Formula & Method & Remark & Valence band step from the substrate to the film [eV] & Conduction band step from the substrate to the film [eV] \\
\hline
CsPbBr3(110) [Pm-3m] on a PbS(110) [Fm-3m] substrate, coincidence cell 2 & r2SCAN+rVV10 with HSE06 band edges & - & -0.186 & 0.393 \\
CdSe(100) [F-43m] on a Cu2CdSiTe4(001) [I-42m] substrate & r2SCAN+rVV10 with HSE06 band edges & - & -0.423 & -0.172 \\
NdRhO3(100) [Pnma] on a ZrO2(100) [Pca21] substrate & r2SCAN+rVV10 with HSE06 band edges & 4f levels left out & 1.76 & -1.47 \\
Bi2O2Te(103) [I4/mmm] on a PbSe(110) [Fm-3m] substrate & r2SCAN+rVV10 with HSE06 band edges & - & -0.214 & -0.323 \\
AlPO4(10-10) [P3121] on a BiNbO4(010) [Pnna] substrate & r2SCAN+rVV10 with HSE06 band edges & - & -6.63 & -2.93 \\
P42/nmc ZrO2(001) on Cmce Ta3I7(001) & r2SCAN+rVV10 with HSE06 band edges & - & -2.87 & 1.58 \\
TiO2(112) [I41/amd] on a SrMnO3(100) [Pm-3m] substrate & r2SCAN+rVV10 with HSE06 band edges & - & -0.552 & 1.09 \\
CuBr(110) [F-43m] on a Ga2AsP(100) [P-4m2] [zincblende (110)] substrate & r2SCAN+rVV10 with HSE06 band edges & - & -0.492 & -0.0648 \\
R-3m MgCN2(01-12) on R-3m RbHoSe2(10-11) & r2SCAN+rVV10 with HSE06 band edges & 4f levels left out & -0.541 & 1.92 \\
MgTiO3(01-12) [R-3] on a GaN(11-20) [P63mc] substrate & r2SCAN+rVV10 with HSE06 band edges & - & -1.84 & 0.230 \\
Fd-3m MgAl2O4(111) on Cm ScAl3N4(010) [wurtzite (11-20)] & r2SCAN+rVV10 with HSE06 band edges & - & -0.935 & 1.29 \\
Pm-3m Ca3PN(110) on Fd-3m Si(110) & r2SCAN+rVV10 with HSE06 band edges & - & 0.0758 & 0.578 \\